Calculated properties

[HSE06 (relaxed in HSE06)] V_O defect in amorphous In-Ga-Zn oxide, In/Ga/Zn = 2/1/2, 161-atom sample no. 6 (remark: a learned potential made the glass; not checked against measurements; the RPA puts such levels lower in energy): transition level below conduction band (+2/0, between each charge's most stable site) = -0.38 eV
[RPBE//r2SCAN+rVV10] OH-covered amorphous Al2O3 (7.2 nm⁻²), etch step *Al + *OH + HCl(g) + H2O(g) → *Al-Cl + H2O(g) + H2O(g) (HCl turning OH into H2O, with H2O as the proton's relay), 1.11 nm² cell (remark: not checked against measurements; one patch of a glass that a learned potential made; other bonds change too; the surface is metastable, as it has a lower form): reaction energy (from the separated reactants to the separated products) = -0.41 eV, reaction energy (from the separated reactants to the adsorbed products, before desorption) = -0.70 eV, desorption energy of both gaseous products = 0.29 eV
[RPBE + Boltzmann transport] ZrAu3 [Pmmn], with the a axis shorter than b (remark: the same calculation in r2SCAN missed its lab check): phonon-limited resistivity at 673 K (along a) = 82.5 μΩ cm, phonon-limited resistivity at 673 K (along b) = 48.9 μΩ cm, phonon-limited resistivity at 673 K (along c) = 103 μΩ cm, phonon-limited resistivity at 673 K (averaged over directions) = 70.9 μΩ cm
[LDA] polar orthorhombic (Pca21) ZrO2 with Ca on 3.12% of the cation sites and compensating vacancies on 1.56% of the O sites, (111) film at -2% biaxial strain, one quasi-random Zr31CaO63 cell, uniform polarization reversal with the polar and spacer layers swapping roles (remark: the same calculation in r2SCAN+rVV10 missed its lab check; real films switch at far lower fields): intrinsic coercive field from the path's steepest slope (forward) = 11.1 MV/cm, intrinsic coercive field from the path's steepest slope (backward) = 7.8 MV/cm
[ωB97M-V/C-PCM//B3LYP-D4] the aqueous cleavage of the Si-O bond of SiF3-OSi(OH)3 (a cluster model of SiO2) by HO2⁻ (keeping its O-O bond), 3 further explicit waters, etchant at 1 mol/L, associative path (remark: this method missed its lab check; in ωB97M-V/SMD it lies below a neighboring minimum, so is no barrier from that side): Gibbs energy of the second transition state relative to the separated reactants (H transfer, 25 °C) = -21.1 kJ/mol
[r2SCAN+rVV10] BuOH adsorbed on Ru(0001), with a full layer of H in fcc hollows, coverage 0.99 per nm², intact (remark: not checked against measurements): adsorption energy (negative if bound) = -0.56 eV
[HSE] alpha-quartz SiO2 [P3221], B on Si's site next to interstitial H, charge +1, spin 1/2, about C1 symmetry, nucleus: O with 1 B at 1.41 Å and 1 Si at 1.65 Å, 2.24 Å from the atom with the most spin (remark: HSE06, which gave the structure, may spread the hole too far): net p spin on the atom (in its PAW sphere) = 0.268 electrons
[ωB97M-V/SMD//B3LYP-D4 with 12 explicit outer waters and a learned potential's vibrations] aqueous conversion of [Ca(C2H4O7P2)(H2O)4]²⁻ (octahedral, singlet, ligand bound by 2 phosphoryl O, protonated at alcohol O) to [Ca(C2H4O7P2)(H2O)5]²⁻ (pentagonal bipyramidal, singlet, ligand bound by 2 phosphoryl O, protonated at alcohol O), balanced by liquid water; ligand, in any protonation state: 1-hydroxyethane-1,1-diphosphonate (remark: not checked against measurements; unsure by about 10 kJ/mol): standard Gibbs energy change at 25 °C = 4.0 kJ/mol
[harmonic transition-state theory on RPBE//rev-vdW-DF2] CCH2CHCCCH2CHC* dissociation to CCHCH2CCCHCHC* + H* at the (111) surface of iridium: log10 of the forward rate constant in s⁻¹ (200 °C) = 4.9, log10 of the forward rate constant in s⁻¹ (300 °C) = 6.4, log10 of the forward rate constant in s⁻¹ (400 °C) = 7.5, log10 of the backward rate constant in s⁻¹ (300 °C, per site at unit coverages) = 2.7
[r²SCAN] an O vacancy with added Cl near the interface of amorphous Al2O3 on amorphous InGaZnO4, 0.4 Å into the amorphous Al2O3 from interface 2 (remark: one site in one model; shallow levels aren't counted): stable charge across the gap of amorphous InGaZnO4 = 1 e
[harmonic transition-state theory on rev-vdW-DF2] the reaction SiBr3Cl* → SiBr3* + Cl* on Si-terminated C49-TiSi2(021) (axes a < c < b) (remark: this method missed its lab check on barriers): log10 of the forward rate constant in s⁻¹ (200 °C) = 7.3, log10 of the forward rate constant in s⁻¹ (300 °C) = 8.2, log10 of the forward rate constant in s⁻¹ (400 °C) = 8.9, log10 of the backward rate constant in s⁻¹ (300 °C, per site at unit coverages) = -2.9, log10 of the reaction probability per collision from the gas (300 °C) = -5.3
[optB88-vdW//rev-vdW-DF2] CH3CCHC(CH2)O* dissociation to CH2CCHC(CH2)O* + H* at the (110) surface of molybdenum (remark: the same calculation in rev-vdW-DF2 missed its lab check): activation barrier from the adsorbed reactant = 0.56 eV
[GGA-PBEsol] 8-formula-unit perovskite SrTiO3 cell containing 1 W in place of Ti and 1 vacant Sr site, lowest arrangement found, stress-free, space group R3, pseudocubic axes a ≤ b ≤ c, single domain at 0 K and fixed strain (remark: the same calculation in r2SCAN+rVV10 missed its lab check; seems to include a switch that may be irreversible; the cell is polar, so this may be a frozen ferroelectric's response; omits the quantum motion that keeps real SrTiO3 non-polar): permittivity between fields of ±1 MV/cm (along c) = 227, polarization induced by 1 MV/cm (along c, in the stiffer sense) = 8.05 μC/cm², energy density stored at 1 MV/cm (along c, in the stiffer sense) = 3.69 J/cm³, polarization induced by 1 MV/cm (along c, in the softer sense) = 32.03 μC/cm², energy density stored at 1 MV/cm (along c, in the softer sense) = 14.29 J/cm³
[a mean-field microkinetic model on optB88-vdW//rev-vdW-DF2 (worse than guessing on published processes)] thermal ALD of CoSi2 on Si-terminated CoSi2(111) using Co(iPr-amd)2 followed by SiH3CH3, doses: 10 Pa for 2 s then 100 Pa for 10 s, with 5 s purges, iPr-amd: N,N'-diisopropylacetamidinate (remark: this model missed its lab check; growth from the precursor alone may be false; the precursor already loosens a ligand as it lands; the model has no sink for the precursor's carbon, so any that stays limits growth; saturation is unsure, as dense layers rebuild the surface; unlimited, CVD-like growth from an endless supply of gas, with solid C favoured): net Co growth per cycle (300 °C) = 1.8 atoms/nm², net Si growth per cycle (300 °C) = 3.5 atoms/nm²
[r²SCAN] a-InGaZnO (In:Ga:Zn = 10:1:1), O atom (bonded to 4 In; 3.42 Å from the defect) at interstitial H (charge +1; as a hydroxyl; nearest metals In at 2.5 Å, In at 2.7 Å, Ga at 2.7 Å, In at 2.8 Å and In at 2.9 Å) (remark: not checked against measurements; a learned potential made the glass; includes a lasting rearrangement of the glass; without the cell's charged background, about 0.2 eV higher per unit of positive charge; with the core hole its sign may differ): initial-state O 1s binding-energy shift (relative to its element's mean in the defect-free film) = -0.14 eV, initial-state O 1s binding-energy shift (relative to the same atom without the defect) = 0.07 eV
[HSE06 on r2SCAN geometries] amorphous In-Ga-Zn oxide (In:Ga:Zn = 1:3:2), O atom (neighbours Ga at 1.92 Å (which has 3 O), Ga at 1.99 Å (4 O), Zn at 2.09 Å (5 O), In at 2.29 Å (5 O); 2.83 Å from the defect) at an O vacancy holding one H (charge 0; as H on metal; the missing O was bonded to 2 Ga and 1 Zn; nearest metals Ga at 1.7 Å, Zn at 1.9 Å, Ga at 1.9 Å, Ga at 2.9 Å and Zn at 3.5 Å) (remark: a learned potential made the glass; this form is never the stable one in HSE06): net s spin on the atom (in its PAW sphere) = 0.005 electrons, net p spin on the atom (in its PAW sphere) = 0.031 electrons